Calculated properties

- Co(CH2CHCH)/Co(0001) adsorption system: rev-vdW-DF2 (remark: this method missed its lab check) formation energy (against Co(s), CH4(g) and H2(g)) 3.52 eV
- SiN adsorbed on Mo(321): rev-vdW-DF2 (remark: this method missed its lab check) formation energy (against NH3(g), SiH4(g) and H2(g)) -2.21 eV
- CH2CH/Rh(211) adsorption system: RPBE//rev-vdW-DF2 (remark: the same calculation in rev-vdW-DF2 missed its lab check) formation energy (against CH4(g) and H2(g)) 1.97 eV
- Mo(NH2)Cp adsorbed on Mo/N-terminated β-Mo2N(001): optB88-vdW//rev-vdW-DF2 (remark: the same calculation in rev-vdW-DF2 missed its lab check) formation energy (against Mo(s), CH4(g), NH3(g) and H2(g)) 3.53 eV
- low-density a-InGaZnO4 (5.53 g/cm³) with interstitial O, at a site where it rests at charge 0 as a peroxide ion, with O bonded to In at 2.29 Å, In at 2.29 Å, and O bonded to In at 2.12 Å, In at 2.22 Å, In at 2.31 Å, Fermi level at the conduction band minimum, against ½O2: DD-PBE0 (remark: a learned potential made the glass; not checked against measurements, and a related check on crystals missed; a single hole may be bound too weakly; one site in one model) formation energy (charge -1) -0.25 eV
- CN/Ru(10-11) adsorption system: rev-vdW-DF2 (remark: this method missed its lab check) formation energy (against CH4(g), NH3(g) and H2(g)) 1.10 eV
- BN/Ir(111) adsorption system: optB88-vdW//rev-vdW-DF2 (remark: the same calculation in rev-vdW-DF2 missed its lab check) formation energy (against BH3(g), NH3(g) and H2(g)) -0.43 eV
- interstitial N2 in amorphous In-Zn-O (In:Zn = 1:3), at a site beside a void where it rests at charge 0 as an N2 molecule, with N bonded to Zn at 2.06 Å, and N bonded to Zn at 2.46 Å, Fermi level at the conduction band minimum, against N2 gas: r2SCAN meta-GGA (remark: a learned potential made the glass; not checked against measurements; without dispersion; one site in one model) formation energy (charge 0) 1.45 eV
- CH3CH2CH2C adsorbed on IrAl(110) exposing both Al and Ir atoms: RPBE//rev-vdW-DF2 (remark: the same calculation in rev-vdW-DF2 missed its lab check) formation energy (against CH4(g) and H2(g)) 3.86 eV
- CH2C(CH)CH2 adsorbed on RhAl(110) exposing both Al and Rh atoms: r2SCAN+rVV10//rev-vdW-DF2 (remark: the same calculation in rev-vdW-DF2 missed its lab check) formation energy (against CH4(g) and H2(g)) 4.82 eV
- Al(CH3)Br/W(110) adsorption system: r2SCAN+rVV10//rev-vdW-DF2 (remark: the same calculation in rev-vdW-DF2 missed its lab check; a bond is so stretched that an adsorbate may be little more than its pieces; some starts fell apart, so it may be short-lived) formation energy (against Al(s), HBr(g), CH4(g) and H2(g)) -2.93 eV
- interstitial chlorine in amorphous indium zinc oxide (In:Zn = 1:2), relative to ½Cl2 with EF at the conduction band minimum, for a site whose q = -1 configuration is chloride, Cl bridging two Zn atoms at 2.26 and 2.58 Å: HSE06 (relaxed in HSE06) (remark: a learned potential made the glass; not checked against measurements; one site in one model; includes a lasting rearrangement of the glass) formation energy (charge -1) -0.71 eV
- one added water molecule (whole or as two hydroxyls) in amorphous In-Ga oxide (In:Ga = 1:1), at a site beside a void where it rests at charge 0 as two hydroxyls, with O bonded to Ga at 1.86 Å, In at 2.14 Å, and O bonded to Ga at 2.01 Å, In at 2.41 Å, In at 2.60 Å, Fermi level at the conduction band minimum, against water vapour: r2SCAN meta-GGA (remark: a learned potential made the glass; not checked against measurements, and a related check on crystals missed; without dispersion; one site in one model) formation energy (charge 0) -0.73 eV
- surface-bound CH2CHCH on PtSi (011) in the b < a < c axis setting, Si-terminated: rev-vdW-DF2 (remark: this method missed its lab check) formation energy (against CH4(g) and H2(g)) 2.00 eV
- acac adsorbed on Al/Ni-terminated NiAl(110) precovered with 6.4 O per nm², 0.94 nm² cell, acac: acetylacetonate: optB88-vdW//rev-vdW-DF2 (remark: the same calculation in rev-vdW-DF2 missed its lab check on clean surfaces; the search may have missed a lower arrangement of the layer) formation energy (against CH4(g), H2O(g) and H2(g)) 3.24 eV, change in adsorption energy from the clean surface (positive if weaker) -0.46 eV
- CHCHCHCC adsorbed on the Si-terminated CoSi2(111) surface: RPBE//rev-vdW-DF2 (remark: the same calculation in rev-vdW-DF2 missed its lab check) formation energy (against CH4(g) and H2(g)) 8.18 eV
- ring-C6 adsorbed on Si-terminated tetragonal WSi2(112), ring-C6: a ring of bare carbon atoms: r2SCAN+rVV10//rev-vdW-DF2 (remark: the same calculation in rev-vdW-DF2 missed its lab check; the surface itself rearranges; a pose that displaces a surface atom is lower) formation energy (against CH4(g) and H2(g)) 12.98 eV
- interstitial Cl in amorphous In-Ga-Zn-O with an In:Ga:Zn atomic ratio of 1:2:1, at a site where it relaxes in charge state -1 to a chloride ion with one Cl–Ga bond of 2.32 Å and two Cl–Zn bonds of 2.70 and 2.79 Å, Fermi level at the CBM, relative to ½Cl2: HISS (remark: a learned potential made the glass; not checked against measurements; one site in one model) formation energy (charge -1) -1.07 eV
- interstitial O in amorphous In-Zn oxide (In:Zn = 1:5), at a site where it rests at charge 0 as a peroxide ion, with O bonded to In at 2.19 Å, Zn at 2.32 Å, and O bonded to Zn at 1.99 Å, Zn at 2.02 Å, In at 2.34 Å, Fermi level at the conduction band minimum, against ½O2: HISS (remark: a learned potential made the glass; not checked against measurements, and a related check on crystals missed; a single hole may be bound too weakly; one site in one model) formation energy (charge -1) -0.66 eV
- CCHCHCHCHC adsorbed on the Si-terminated Mo5Si3(110) surface: rev-vdW-DF2 (remark: this method missed its lab check) formation energy (against CH4(g) and H2(g)) 6.69 eV
- Ni(dmap) adsorbed on Ni-terminated δ-Ni2Si(100) (axes b < a < c), dmap: 1-dimethylamino-2-propoxide: r2SCAN+rVV10//rev-vdW-DF2 (remark: the same calculation in rev-vdW-DF2 missed its lab check) formation energy (against Ni(s), CH4(g), H2O(g), NH3(g) and H2(g)) 3.21 eV
- Si-terminated HfSi(210) (lattice constants b < c < a) with adsorbed CH3CCHC: optB88-vdW//rev-vdW-DF2 (remark: the same calculation in rev-vdW-DF2 missed its lab check) formation energy (against CH4(g) and H2(g)) 3.64 eV
- (O2)_i in a-Ga2O3, void-adjacent site where it sits as triplet O2 in charge state 0, neither O bonded to a metal, EF at the CBM, relative to O2 gas: r2SCAN meta-GGA (remark: a learned potential made the glass; not checked against measurements, and a related check on crystals missed; without dispersion; one site in one model) formation energy (charge 0) 0.72 eV, formation energy (charge -2) -1.08 eV
- SiClOH adsorbed on the Si-terminated Mo3Si(110) surface: rev-vdW-DF2 (remark: this method missed its lab check) formation energy (against H2O(g), SiH4(g), HCl(g) and H2(g)) -2.51 eV